Simulation summary

compound	symmetry	functional	volume [Å³/atom]
Cd12Zn3SnS16	I-43m, cubic	r2SCANh	25
YInSe3	Cmc21, orthorhombic	r2SCAN+rVV10	29